Rh2(SeO3)3 (P63/m), at 600 K by DFT-r2SCAN => median vg (heat carriers, lowest-κ direction) 1.5 km s⁻¹, median lifetime of phonons carrying heat along the worst-conducting direction 18 ps
NaDySe2 (R-3m), at 300 K by r2SCAN+rVV10 => median vg (heat carriers, lowest-κ direction) 1.1 km s⁻¹, median lifetime of phonons carrying heat along the worst-conducting direction 12 ps
Ge2Te3 (P-31m), T/K = 300 by r2SCAN+rVV10 => median group velocity of heat-carrying phonons along the direction of highest thermal conductivity 1.3 km s⁻¹, median relaxation time of heat-carrying phonons along the highest-κ direction 15 ps
Na2PdS2 (Cmc21), T/K = 300 by DFT-r2SCAN => median group velocity of heat-carrying phonons along the direction of highest thermal conductivity 2.2 km s⁻¹, median relaxation time of heat-carrying phonons along the highest-κ direction 3.1 ps
Zn3ScGaO6 (R3m), T/K = 600 by DFT-r2SCAN => median group velocity of heat-carrying phonons along the direction of highest thermal conductivity 2.2 km s⁻¹, median relaxation time of heat-carrying phonons along the highest-κ direction 8.1 ps
Cr3MoSe8 (Pm), T/K = 300 by r2SCAN+rVV10 => median vg (heat carriers, lowest-κ direction) 1.3 km s⁻¹, median lifetime of phonons carrying heat along the worst-conducting direction 68 ps
Rb2TlBi (P21/m), T/K = 300 by r2SCAN+rVV10 => median vg (heat carriers, lowest-κ direction) 0.76 km s⁻¹, median lifetime of phonons carrying heat along the worst-conducting direction 16 ps
TlSbO2 (C2/c), T/K = 300 by r2SCAN+rVV10 => median vg (heat carriers, lowest-κ direction) 0.97 km s⁻¹, median lifetime of phonons carrying heat along the worst-conducting direction 17 ps